Calculated properties

Formula & Space group & System & Functional & Remark & Principal ¹⁷O hyperfine value (smallest in size) [MHz] & Principal ¹⁷O hyperfine value (middle in size) [MHz] & Principal ¹⁷O hyperfine value (largest in size) [MHz] & Core-polarization part of the isotropic ¹⁷O hyperfine coupling [MHz] \\
\hline
quartz (SiO$_{2}$) & P3$_{2}$21, trigonal & pair made of H in an interstitial position and Al at the Si position, charge +1, spin 1/2, about C1 symmetry, nucleus: O with 2 Si at 1.59 to 1.63 Å, 2.62 Å from the atom with the most spin & HSE06 & HSE06, which gave the structure, may spread the hole too far & 3.74 & 4.04 & -10.5 & 3.81 \\
monoclinic HfO$_{2}$ & - & pair made of H in an interstitial position and Si at the Hf position, charge 0, spin 1/2, about C1 symmetry, nucleus: O with 1 Si at 1.64 Å and 2 Hf at 2.11 to 2.21 Å, 1.64 Å from the atom with the most spin & HSE06 & this charge is never the stable one & -35.1 & -36.2 & -61.3 & 5.80 \\